First-principles data

the reaction AlH2I* → AlHI* + H* on Al/Ni-terminated NiAl(110); optB88-vdW//rev-vdW-DF2 (remark: this method puts whole depositions too far uphill); reaction energy (each species adsorbed separately): -0.14 eV
gas-phase reaction ZnCl(OiPr) → ZnHCl + Me2CO; r²SCAN-D4//PBE0-D3(BJ) (remark: not checked against measurements); activation enthalpy at 298 K (one step): 120.3 kJ/mol
wet-etch step in which aqueous OH⁻ cleaves the SiC or SiCO model cluster Si(CH<sub>2</sub>SiH<sub>3</sub>)<sub>2</sub>F-CH<sub>2</sub>SiH<sub>3</sub> at the Si-C bond, extra explicit waters: 3, etchant: 1 M, mechanism: associative; B3LYP-D4/C-PCM (remark: this method missed its lab check); Gibbs energy rise at 25 °C (between the two points that set ωB97M-V's barrier): 125.5 kJ/mol
clean Rh(111) surface, surface Rh atom (bonded to H and 9 Rh, and to 2 B of the adsorbate; 0.1 Å above the adsorbate-free surface's top heavy atom) beside reacted B2H6 (split into B2H5 (on Rh) and H (on Rh)), adsorbate coverage of 1.01 per nm²; r²SCAN+rVV10 (remark: other products may be lower); bond length Rh-H: 1.83 Å; shortest bond length Rh-Rh: 2.69 Å; longest bond length Rh-Rh: 2.75 Å; bond length Rh-B (to the adsorbate): 2.14 Å